Ga4S2SeTe in Cm, No. 8, freestanding sheet, 1 layer by r2SCAN+D3(BJ) -> formation energy -0.6 eV/atom
Ge2PbSe4Sn in P4/mmm, No. 123 by MACE-MPA-0 (machine-learned potential) -> formation energy -0.3 eV/atom
Cd2SeTe in P3m1, No. 156 by DFT (PBE) (remark: doubtful: it includes the strain energy of another functional's geometry) -> formation energy -0.6 eV/atom
vulcanite (CuTe) in Pmmn, sheet, 1 layer by PET-MAD-S 1.6 (machine-learned potential) (remark: doubtful: it includes the strain energy of another functional's geometry) -> formation energy -0.1 eV/atom
GaAl2BP4 in Pm by DFT (PBE) -> formation energy -0.4 eV/atom
Ge3Pt4Si in Pm, No. 6 by DFT (PBE) (remark: doubtful: it includes the strain energy of another functional's geometry) -> formation energy -0.5 eV/atom
Heusler FeRu2Sn by SevenNet-l3i5 (machine-learned potential) -> formation energy 0.0 eV/atom
TaMoSe4 in Cm by DFT-LDA (remark: doubtful: it includes the strain energy of another functional's geometry) -> formation energy -0.8 eV/atom